Computed values

When Pd2HfIn (Fm-3m) is calculated with r²SCAN, the lightness in the CIE L*a*b* color space is 65, the CIELAB a* is 13, the CIELAB b* is -2 and the chroma in the CIE L*a*b* colour space is 14.

We ran r²SCAN on Zn12Al17 (I-43m) and found that its volume-normalized absorption cross section of a small nanosphere in water (400–700 nm) is 2.8 μm²/μm³ and its volume-normalized absorption cross section of a small nanosphere in water (700–1350 nm) is 0.76 μm²/μm³.

When monoclinic Tl₅IF₄ (C2/m) is calculated with r2SCAN shifted to the HSE06 gap + SOC, the long-wavelength refractive index is 2.33, the electronic contribution to the dielectric constant is 5.44, the RI at 589 nm is 2.55, the double refraction at long wavelengths is 0.226, the birefringence at 589 nm is 0.328 and the optical absorption edge at 1 μm⁻¹ (direct transitions only) is 2.65 eV.

When Y3RuGe2 (Pnma) is calculated with r²SCAN, the Bader volume averaged over Y sites is 17.2 Å³, the Bader volume averaged over Ru sites is 24.9 Å³ and the Bader volume averaged over Ge sites is 30.8 Å³.

We ran r2SCAN+rVV10 on cubic AuBi₂ (Pa-3) and found that its lightness in the CIE L*a*b* color space is 85, its CIELAB a* is 4, its CIELAB b* is -1 and its chroma in the CIE L*a*b* colour space is 4.

We ran r2SCAN shifted to the HSE06 gap + SOC on trigonal Tl₃Bi(PO₄)₂ (P-3m1) and found that its long-wavelength refractive index is 2.04, its electronic contribution to the dielectric constant is 4.17, its RI at 589 nm is 2.11, its double refraction at long wavelengths is 0.013, its birefringence at 589 nm is 0.016 and its Abbe's number is 21.

We ran r2SCAN shifted to the HSE06 gap on FrPtIO6 (P312) and found that its optical absorption edge at 1 μm⁻¹ (direct transitions only) is 3.89 eV, its calculated offset of the absorption onset above the band gap is 0.10 eV, its optical absorption edge at 10 μm⁻¹ (direct transitions only) is 4.31 eV, its direct-transition absorption coefficient α(589 nm) is 0.00 per μm and its ideal solar conversion efficiency of a 0.5 micron thick PV cell without phonon-assisted absorption is 0.1 %.

When tetragonal MgIn₂Te₄ (I-42m) is calculated with r2SCAN+rVV10, the centroid of the occupied Te 5p PDOS (E_VBM = 0) is -1.94 eV.

When BaPr2CuO5 (P4/mbm) is calculated with HSE (remark: 4f moments left out), the maximum absolute site-projected moment within Cu spheres is 0.69 μB.

We ran r²SCAN on hexagonal Y₃Mg₃Au₂Al (P-62m) and found that its NN Mg–Al separation is 2.80 Å, its NN Mg–Au separation is 2.92 Å and its NN Y–Au separation is 3.08 Å.

We ran r²SCAN on YPt2Si (Pnma) and found that its imaginary dielectric function ε2 (interband only) at 0.5 eV is 34, its imaginary dielectric function ε2 (interband only) at 0.75 eV is 27, its imaginary dielectric function ε2 (interband only) at 1 eV is 21, its imaginary dielectric function ε2 (interband only) at 1.25 eV is 23, its imaginary dielectric function ε2 (interband only) at 1.5 eV is 21 and its imaginary dielectric function ε2 (interband only) at 2 eV is 20.

We ran r²SCAN on cubic Hf₂MnRh (Fm-3m) and found that its ε′(633 nm) is 4.3 and its imaginary permittivity ε″ at 633 nm is 25.